DFT results

1. Ni2Au3CuSn6 (space group P-3m1), point defect Cu(Au) (q = 0) (next to 1 Cu, 1 Ni and 6 Sn), 36-atom supercell: HSE06 density of states N(E) averaged over approximately E_F ± 0.4 eV 0.325 states/eV per atom
2. Fe5Co3Pt8 (space group Pm), point defect Ru(Fe) (site 3 of 5), 1 in every 10 substituted: EV93 density of states N(E) averaged over approximately E_F ± 0.4 eV 0.809 states/eV per atom, spin polarization ratio near the Fermi energy -40.48 %, net spin magnetization integrated over the cell 45.63 Bohr magnetons, largest single-site spin moment (m_max) 3.135 Bohr magnetons